Compound	Symmetry	Functional	Result
La₆FeAg₂ intermetallic	P2₁/c	r²SCAN	Vzz(Fe) 1.90 ×10²¹ V/m²; electric field gradient asymmetry η at the iron nucleus 0.25; Vzz(Ag) -2.48 ×10²¹ V/m²; electric field gradient asymmetry η at the silver nucleus 0.84
Sc₂PtAl intermetallic	Pmm2	r²SCAN	Vzz(Al) 0.83 ×10²¹ V/m²; electric field gradient asymmetry η at the aluminum nucleus 0.12; Al quadrupolar coupling constant CQ (absolute value) 2.96 MHz; Al NQR frequency ν_NQR (highest line) 0.884 MHz
MgNb₂Rh₂ intermetallic	P4/mbm	r²SCAN	Vzz(Mg) 0.90 ×10²¹ V/m²; electric field gradient asymmetry η at the magnesium nucleus 0.00; Mg quadrupolar coupling constant CQ (absolute value) 4.33 MHz; Mg NQR frequency ν_NQR (highest line) 1.30 MHz; Vzz(Nb) 6.91 ×10²¹ V/m²; electric field gradient asymmetry η at the niobium nucleus 0.57
CsTlCeBr6	P-31c	r2SCAN+rVV10	Vzz(Ce) -0.132 ×10²¹ V/m²; electric field gradient asymmetry η at the cerium nucleus 0.00; Vzz(Br) 7.37 ×10²¹ V/m²; electric field gradient asymmetry η at the bromine nucleus 0.67; Br quadrupolar coupling constant CQ (absolute value) 55.0 MHz; Br NQR frequency ν_NQR (highest line) 29.5 MHz
La4AuSeS2	P2/m	r2SCAN+rVV10	Vzz(Se) 1.74 ×10²¹ V/m²; electric field gradient asymmetry η at the selenium nucleus 0.82
Ca₂ZrVO₆ (calcium zirconium vanadium oxide)	P2₁/c	r2SCAN+U	Vzz(Ca) -2.40 ×10²¹ V/m²; electric field gradient asymmetry η at the calcium nucleus 0.21; Ca quadrupolar coupling constant CQ (absolute value) 2.37 MHz; Ca NQR frequency ν_NQR (highest line) 0.506 MHz; Vzz(Zr) 6.30 ×10²¹ V/m²; electric field gradient asymmetry η at the zirconium nucleus 0.23
SnGeOF₂	C2/m	r2SCAN+rVV10	Vzz(Sn) -32.3 ×10²¹ V/m²; electric field gradient asymmetry η at the tin nucleus 0.38; Vzz(Ge) -22.2 ×10²¹ V/m²; electric field gradient asymmetry η at the germanium nucleus 0.37; Ge quadrupolar coupling constant CQ (absolute value) 105 MHz; Ge NQR frequency ν_NQR (highest line) 17.3 MHz
PdTeCl₂	P1̄	r2SCAN+rVV10	Vzz(Te) 58.5 ×10²¹ V/m²; electric field gradient asymmetry η at the tellurium nucleus 0.26
La₅Ru₂Bi intermetallic	I4/mcm	r²SCAN	Vzz(Ru) -7.32 ×10²¹ V/m²; electric field gradient asymmetry η at the ruthenium nucleus 0.50; Ru quadrupolar coupling constant CQ (absolute value) 81.4 MHz; Ru NQR frequency ν_NQR (highest line) 23.4 MHz; Vzz(Bi) -10.4 ×10²¹ V/m²; electric field gradient asymmetry η at the bismuth nucleus 0.00
CuRuF₇ (copper ruthenium fluoride)	Imma	r2SCAN+U	Vzz(Cu) 24.2 ×10²¹ V/m²; electric field gradient asymmetry η at the copper nucleus 0.05; Cu quadrupolar coupling constant CQ (absolute value) 129 MHz; Cu NQR frequency ν_NQR (highest line) 64.5 MHz; Vzz(Ru) -10.4 ×10²¹ V/m²; electric field gradient asymmetry η at the ruthenium nucleus 0.11
MnCm₆Si₂S₁₄	P3	r²SCAN	Vzz(Mn) 0.028 ×10²¹ V/m²; electric field gradient asymmetry η at the manganese nucleus 0.00; Mn quadrupolar coupling constant CQ (absolute value) 0.221 MHz; Mn NQR frequency ν_NQR (highest line) 0.066 MHz
Co2FeAl	P4/mmm	r²SCAN	Vzz(Al) 0.42 ×10²¹ V/m²; electric field gradient asymmetry η at the aluminum nucleus 0.00; Al quadrupolar coupling constant CQ (absolute value) 1.50 MHz; Al NQR frequency ν_NQR (highest line) 0.451 MHz
BaAu11Si	C2/m	r²SCAN	Vzz(Ba) -1.26 ×10²¹ V/m²; electric field gradient asymmetry η at the barium nucleus 0.59; Ba quadrupolar coupling constant CQ (absolute value) 7.18 MHz; Ba NQR frequency ν_NQR (highest line) 3.79 MHz; Vzz(Si) -4.11 ×10²¹ V/m²; electric field gradient asymmetry η at the silicon nucleus 0.65
Ti6GaC3	P21/m	r²SCAN	Vzz(Ga) 9.42 ×10²¹ V/m²; electric field gradient asymmetry η at the gallium nucleus 0.82; Ga quadrupolar coupling constant CQ (absolute value) 39.0 MHz; Ga NQR frequency ν_NQR (highest line) 21.6 MHz
RbCeON	R3m	r²SCAN	Vzz(O) 0.60 ×10²¹ V/m²; electric field gradient asymmetry η at the oxygen nucleus 0.00; O quadrupolar coupling constant CQ (absolute value) 0.372 MHz; O NQR frequency ν_NQR (highest line) 0.112 MHz; Vzz(N) 1.52 ×10²¹ V/m²; electric field gradient asymmetry η at the nitrogen nucleus 0.00
CoMn2O6	C2/m	r2SCAN+U+rVV10	Vzz(Co) 12.4 ×10²¹ V/m²; electric field gradient asymmetry η at the cobalt nucleus 0.40; Co quadrupolar coupling constant CQ (absolute value) 126 MHz; Co NQR frequency ν_NQR (highest line) 26.7 MHz; Vzz(Mn) 2.15 ×10²¹ V/m²; electric field gradient asymmetry η at the manganese nucleus 0.05